DFT results

[LDA] Ag2ZnSiS2Se2 (space group C2, no. 5): conduction-band effective mass = 0.12 m0
[TASK] MgBe2Se3 (space group Cc, no. 9): conduction-band effective mass = 0.36 m0
[GGA-PBEsol] HgAlGaSe2 (space group C2/m) (remark: doubtful): conduction-band effective mass = 0.26 m0
[GGA-PBEsol] AgAlSnTe4 (space group I-4, no. 82): conduction-band effective mass = 0.32 m0
[r²SCAN] Cd5SSeTe3 (space group R3m): conduction-band effective mass = 0.10 m0
[GGA-PBEsol] Ca2MgTe3 (space group Cmcm, no. 63) (remark: doubtful): conduction-band effective mass = 0.54 m0
[r2SCAN+D3(BJ)-ATM] Ca4SeSF4 (space group C2/m): conduction-band effective mass = 0.62 m0
[r²SCAN] MgAs4 (space group P2_1/c, no. 14): conduction-band effective mass = 0.32 m0
[TASK] TiSi3C4 (space group P3m1, no. 156): conduction-band effective mass = 0.90 m0
[r²SCAN] Cu2ScAlSe4 (space group I-42m, no. 121): conduction-band effective mass = 0.99 m0
[r²SCAN] KHg2InSe4 (space group I222, no. 23): conduction-band effective mass = 0.27 m0
[r²SCAN] AlIn3P3Sb (space group Pm, no. 6): conduction-band effective mass = 0.10 m0
[r²SCAN] CdSnSSe (space group R-3m, no. 166): conduction-band effective mass = 0.20 m0
[GGA-PBEsol] BaCaScTaO6 (space group F-43m, no. 216): conduction-band effective mass = 0.55 m0
[optPBE-vdW] CaMg2Al2Se6 (space group P1, no. 1): conduction-band effective mass = 0.29 m0
[OFR2] GaAlSSe2 (space group Cc): conduction-band effective mass = 0.25 m0
[MVS] MgHg2Zn2Te5 (space group Imm2, no. 44): conduction-band effective mass = 0.17 m0
[PBEsol+U] Cd2HgZnS4 (space group R3m, no. 160): conduction-band effective mass = 0.08 m0
[r²SCAN] Cs2SrSnCl6 (space group Fm-3m, no. 225): conduction-band effective mass = 0.59 m0
[r²SCAN] ScZn2BiO6 (space group R3, no. 146): conduction-band effective mass = 0.36 m0
[r2SCAN+D3(BJ)-ATM] Sc5Y3N8 (space group P4mm): conduction-band effective mass = 0.26 m0
[rev-vdW-DF2] AgCuZnSiTe2Se2 (space group P1, no. 1): conduction-band effective mass = 0.08 m0
[TPSS] ScGa5N6 (space group P3m1): conduction-band effective mass = 0.19 m0
[r2SCAN+D3(BJ)] wurtz-stannite ZnAg2SiS4: conduction-band effective mass = 0.23 m0
[AM05] LiHg2AlSe4 (space group I-4): conduction-band effective mass = 0.14 m0
[vdW-DF3-opt1] CsRbTeF6 (space group P3, no. 143) (remark: doubtful: it relaxed to a cell whose proportions differ from the given one's by over 8%): conduction-band effective mass = 6.21 m0
[r2SCAN+D3(BJ)] RhScAl2S6 (space group R-3): conduction-band effective mass = 1.01 m0
[WC] Y2ScAlN4 (space group Pmmm): conduction-band effective mass = 0.20 m0
[GGA-PBEsol] CsRhSe2 (space group R-3m, no. 166): conduction-band effective mass = 0.26 m0
[r²SCAN] KPbIrH6 (space group P3m1, no. 156): conduction-band effective mass = 0.72 m0
[TASK] Sn2Zn2S3Se (space group P3m1): conduction-band effective mass = 0.65 m0
[r²SCAN] LaBiO2Se (space group I4mm, no. 107): conduction-band effective mass = 0.28 m0